Calculated properties

At the PBEsol level, Co in fcc Cu: grain-boundary diffusion, Σ9 (221)[1-10] symmetric tilt (remark: the same calculation in r2SCAN missed its lab check) shows an energy penalty for substitutional occupancy by Co relative to its most stable state there of 0.00 eV, a ΔE(Co_Cu–V_Cu) vs. the lowest-energy Co configuration there of 0.88 eV and an interstitial or interstitialcy Co defect energy, with the most stable Co state there as zero of 0.96 eV.

According to r2SCAN, a Zn atom (bonded to 4 O; 3.49 Å from the defect) at an O vacancy holding one H (charge +1; as H on metal; the missing O was bonded to 2 In and 2 Zn; nearest metals Zn at 1.8 Å, Zn at 1.9 Å, In at 2.2 Å, In at 2.6 Å and Ga at 3.4 Å) in amorphous InGaZnO_x (In/Ga/Zn molar ratio 2/1/2) (remark: such values missed their lab check; a learned potential made the glass; the sign means little, as η is near 1) has a ⁶⁷Zn quadrupolar coupling constant C_Q of -9.1 MHz and a ηQ of 0.99.

According to ωB97M-V//ωB97X-D3(BJ), the gas-phase reaction Si(CH3)3(N(CH3)2) + B(OH)(OSiH3)2 → Si(CH3)3(OB(OSiH3)2) + HN(CH3)2 (second reactant: a molecular model of boron's hydroxyl; surface modeled: silica) (remark: not checked against measurements; part of the path wasn't followed, so the barrier may be higher) has a ΔH‡ (298 K, singlet path, vs. separated reactants) of 36.3 kJ/mol.

According to CCSD(T)//ωB97X-D3(BJ), the gas-phase ion-pair formation e⁻ + GaMe2(CF3) → GaMe(CF3)⁺ + CH3⁻ + e⁻ (remark: not checked against measurements) has a thermochemical onset at 0 K of 10.31 eV.

According to scalar-relativistic LDA, an isolated pair of neutral Mn and I atoms (lowest electronic state found, relative to the separate atoms) (remark: not checked against measurements) has a pair potential V(r) at r = 2.2 Å of -2.740 eV.

According to ωB97M-V/C-PCM//B3LYP-D4, the aqueous reaction in which F⁻ breaks the Ge-Ge bond of the Ge model cluster GeH(GeH3)2-GeH3 (reactants plus 3 explicit H2O, etchant conc. 1 M, direct non-adduct route) (remark: this method missed its lab check; ωB97M-V's barriers for Ge and SiGe are far above those from measured etch rates) has an activation free energy at 25 °C (largest rise from the reactants or any earlier minimum) of 154.7 kJ/mol and a base-10 logarithm of the per-bond Eyring rate in s⁻¹ at 25 °C and an etchant concentration of 1 mol L⁻¹ of -14.3.

At the rev-vdW-DF2//r2SCAN+rVV10 level, the reaction Cl(g) → Cl(surface) on initially bare cubic TaN(100), after adsorbing 15.6 Cl per nm² (0.77 nm² cell) (remark: not checked against measurements; a rebuilt layer, which a real surface needn't reach; r2SCAN+rVV10's magnetism here may be an artefact; the slab may be too thin; the starting surface has a lower form) shows a mean reaction energy between zero coverage and this coverage of -3.57 eV.

At the r2SCAN ΔSCF on r2SCAN+rVV10 geometries level, a C atom (in C3H6O2; bonded to 2 H and 2 C) of reacted EtCOOH (turned into C4H9O2 (with CH3 from the slab, on Si)) on amorphous SiO2 surface with Si-CH3 species at an areal density of 4.1 nm⁻² (surface coverage 0.69 nm⁻²) (remark: its lab check passed, but had no case like this; one small patch, and a learned potential made the glass; other products may be lower) shows a C 1s core-level binding energy (CLBE, from the surface's pre-adsorption vacuum level, aligned to one measured peak) of 289.96 eV.